Within rev-vdW-DF2//r²SCAN+rVV10, the reaction [C4H9S]* + Mo(PhEt)2 → [C4H9S]Mo(PhEt)* + PhEt (Mo(PhEt)2 = bis(ethylbenzene)molybdenum) at a full inhibitor layer of butanethiol (bound by BuSH → C4H9S* + ½ H2; 6.1 per nm²), less one molecule per cell, on pristine W(110) (in-plane cell area 1.48 nm²) (remark: not checked against measurements; a structure isn't fully relaxed; from a constrained structure, not a true saddle; the reference layer relaxed to a lower form) is found to have a transition-state energy (relative to the separated reactants) of 5.23 eV.

Within rev-vdW-DF2//r²SCAN+rVV10, the reaction O-H* + HfCp(OMe)3 → O-Hf(OMe)3* + CpH (HfCp(OMe)3 = (cyclopentadienyl)trimethoxohafnium) at a full inhibitor layer of (dimethylamino)trimethylsilane (bound by SiMe3(NMe2) + H* → SiC3H9* + C2H7N; 2.5 per nm²) on a-HfO2 with a surface OH coverage of 6.7 per nm² (in-plane cell area 1.19 nm²) (remark: not checked against measurements; one patch of a glass that a learned potential made) is found to have a transition-state energy (relative to the separated reactants) of 1.55 eV, an activation barrier (from the adsorbed state) of 2.28 eV, a shift of the transition-state energy by the inhibitor (inhibited less uninhibited surface, each at its best site) of 2.82 eV, a reaction energy (from the separated reactants to the adsorbed products) of 1.37 eV and a reaction energy (from the separated reactants to the separated products) of -0.42 eV.

The reaction [C4H9S]* + AlH3(NMe3) → H* + [C4H9S]AlH2(NMe3) (AlH3(NMe3) = trihydrido(trimethylamine)aluminium) at a full inhibitor layer of butanethiol (bound by BuSH → C4H9S* + ½ H2; 5.7 per nm²) on pristine Ru(0001) (in-plane cell area 1.57 nm²) was studied in rev-vdW-DF2//r²SCAN+rVV10 (remark: not checked against measurements; from a constrained structure, not a true saddle; other bonds change too; the top may be a constrained point on the way into the layer), where its transition-state energy (relative to the separated reactants) equals 2.23 eV.

Within rev-vdW-DF2//r²SCAN+rVV10, the reaction [C2H5S2]* + Ru(tmm)(CO)3 → [C2H5S2]Ru(tmm)(CO)2* + CO (Ru(tmm)(CO)3 = tricarbonyl(trimethylenemethane)ruthenium) at a full inhibitor layer of 1,2-ethanedithiol (bound by ethanedithiol → C2H5S2* + ½ H2; 3.4 per nm²), less one molecule per cell, on bare TiN(100) (1.78 nm² cell) (remark: not checked against measurements; a higher saddle may lie on the way; an unconfirmed saddle; the reference layer relaxed to a lower form) is found to have a transition-state energy (relative to the separated reactants) of 0.98 eV and an activation barrier (from the adsorbed state) of 1.69 eV.